With RPBE//rev-vdW-DF2, we obtain for the step in which adsorbed CH2CHCHCH and adsorbed O react to give adsorbed CHCHCHCH and adsorbed OH on Ru(0001) (remark: not checked against measurements) a reaction energy with each species adsorbed separately of 0.38 eV.

Calculations on gaseous IrMe(CO)4 (name: tetracarbonyl(methyl)iridium) with ωB97M-V//ωB97X-D3(BJ) (remark: not checked against measurements) yield a first vertical ionization energy of 8.80 eV, an adiabatic ionization energy of 7.83 eV, an adiabatic electron affinity (AEA) of 0.43 eV and a vertical detachment energy (VDE) of the anion of 1.68 eV.

Calculations on the reaction Rh(CH2CHCH2)3(g) + 18 HCOOH(g) → Rh(s) + 27 CO(g) + 33/2 H2(g) + 9 H2O(g) with r²SCAN+rVV10//rev-vdW-DF2 (remark: this method missed its lab check, putting depositions too far uphill) yield a reaction energy (electronic) of 30.85 eV, a ΔG_rxn (200 °C, each gas at 1 bar) of 3.59 eV, a ΔG_rxn (300 °C, each gas at 1 bar) of -1.09 eV and a ΔG_rxn (400 °C, each gas at 1 bar) of -5.79 eV.

With rev-vdW-DF2 on r²SCAN+rVV10 geometries, we obtain for isolated manganese atom on a free-standing hexagonal BN monolayer with a quadruple vacancy, formed by removing one B atom and the three atoms bonded to it (remark: the same calculation in r2SCAN+rVV10 missed its lab check) a binding strength at the deepest site, measured from the isolated atom (positive if bound) of 1.66 eV and an energy of the most strongly bound site measured from the adatom state on the pristine sheet of -1.50 eV.

With r²SCAN+rVV10, we obtain for the reaction Al(Me2amd)2* + F* → AlF(Me2amd)2(g) (Me2amd = N,N'-dimethylacetamidinate) at the added Al atom (originally bonded to 5 F) on α-AlF3(01-12) with one extra AlF3 formula unit (surface unit cell of 1.92 nm²) (remark: not checked against measurements; a state may be metastable) a ΔE_des of the etch product of 3.85 eV.

Calculations on H interstitial migration in GaP (path: the lowest for long-range travel, charge +1) with DFT-r2SCAN (remark: not checked against measurements) yield a ΔP_min, lowest principal value of the transition-state elastic dipole tensor less the orientational average of the ground-state one (P > 0 for expansion) of -7.0 eV, an intermediate principal value of the saddle-point elastic dipole tensor relative to the orientation-averaged ground state (positive = expansive) of -1.7 eV and a largest principal value of the saddle-point elastic dipole tensor relative to the orientationally averaged ground-state dipole tensor (positive for lattice expansion) of -1.6 eV.

With ωB97M-V//ωB97X-D3(BJ), we obtain for the gas-phase dissociative ionization e⁻ + Mn(MeCp)(CO) → Mn(MeCp)⁺ + CO + 2 e⁻ (remark: not checked against measurements) a 0 K thermochemical limit for the reaction of 7.18 eV.

With r²SCAN + Boltzmann transport, we obtain for L12 Cu3Au (Pm-3m) (remark: this method missed its lab check) an EMFP at 295 K (ρλ product / phonon-limited resistivity) of 29.7 nm and a current-weighted electron MFP at 295 K of 31.6 nm.

With DFT-r2SCAN, we obtain for Al (Fm-3m) (in shear on (111) along [11-2], other stresses relaxed) a separation of the neighboring aluminum atoms pulled apart most when sheared to 0% strain of 2.820 Å, a separation of the neighboring aluminum atoms pulled apart most when sheared to 1.4% strain of 2.839 Å, a separation of the neighboring aluminum atoms pulled apart most when sheared to 3.5% strain of 2.868 Å, a separation of the neighboring aluminum atoms pulled apart most when sheared to 7% strain of 2.921 Å, a separation of the neighboring aluminum atoms pulled apart most when sheared to 10.5% strain of 2.978 Å and a separation of the neighboring aluminum atoms pulled apart most when sheared to 14% strain of 3.039 Å.

With r²SCAN+rVV10, we obtain for epitaxial Fe strained to the in-plane lattice of Ir(110) (3 atomic layers) a work function Φ of 4.05 eV, a d_min between first-ML atoms and substrate Ir of 2.57 Å, a net atomic charge from Bader analysis, per first-layer atom of 0.42 e, a magnitude of the topmost atomic layer's Hirshfeld magnetic moment per atom (spin only) of 3.21 Bohr magnetons and an εd − EF (top layer) of -1.35 eV.

With DFT-PBEsol, we obtain for wurtzite AlN with Lu on 33.3% of the cation sites ((0001) film at +3% biaxial strain, one quasi-random Al32Lu16N48 cell, lowest unconstrained path found for polarization reversal in 48 formula units) (remark: not checked against measurements) an activation barrier for ferroelectric switching of 41.5 meV per formula unit.

With r²SCAN+rVV10, we obtain for wurtzite GaN alloyed with Be at 2.08% of the metal sites and O at 2.08% of the non-metal sites (stress-free, Ga47BeN47O SQS supercell, one configuration) a mean qB(Ga) of 1.67 e, a mean qB(Be) of 1.74 e, a mean qB(N) of -1.68 e and a mean qB(O) of -1.37 e.

Calculations on gaseous Si(NHtBu) (name: (tert-butylamido)silicon) with ωB97M-V//ωB97X-D3(BJ) yield a lowest-energy spin multiplicity of 2.

With transition-state theory on optB88-vdW//r²SCAN+rVV10 (no better than guessing on published processes), we obtain for the initial uptake of tricarbonyl(1,3-cyclohexadiene)ruthenium after the inhibitor 3-hexyne (100 Pa; a layer with a one-molecule gap in each cell wherever it stays) on clean Ru(0001) vs. methylated amorphous SiO2 as a proxy for SiOCH, with Si-CH3 and OH densities of 2.8 and 1.4 nm⁻² (P_prec = 10 Pa) (remark: r2SCAN+rVV10 missed its lab check on sticking probabilities; first steps on ideal surfaces, not a film's selectivity; one patch of a glass that a learned potential made; the limits are for a further step that takes 1 s or no time; the slab may have a lower form; this approach missed its lab check on selectivity; uptake on Ru(0001) is rough) a lower bound on the base-10 logarithm of the uptake rate on Ru(0001) relative to SiOCH at 150 °C of 4.4, a lower bound on the base-10 logarithm of the uptake rate on Ru(0001) relative to SiOCH at 250 °C of 3.3, a lower bound on the base-10 logarithm of the uptake rate on Ru(0001) relative to SiOCH at 350 °C of 2.7, an upper bound for the uptake rate on Ru(0001) relative to that on SiOCH, as log10, at 150 °C of 5.9, an upper bound for the uptake rate on Ru(0001) relative to that on SiOCH, as log10, at 250 °C of 5.2 and an upper bound for the uptake rate on Ru(0001) relative to that on SiOCH, as log10, at 350 °C of 4.1.

With RPBE//rev-vdW-DF2, we obtain for the elementary step Co(PF2)(PF3)* → Co(PF3)* + PF2* on CoAl(110) with mixed Al/Co termination (remark: this method puts whole depositions too far uphill) a reaction energy with each species adsorbed separately of 0.10 eV.

Calculations on CH2CHCH on Al/Ir-terminated IrAl(110) with rev-vdW-DF2 yield a net adsorbate charge (Bader partitioning of the electron density) of -0.64 e, an adsorption-induced work function shift Δφ for a surface area of 1.02 nm² per adsorbate of -0.44 eV and a top harmonic vibrational frequency of the adsorbed species of 2991 cm⁻¹.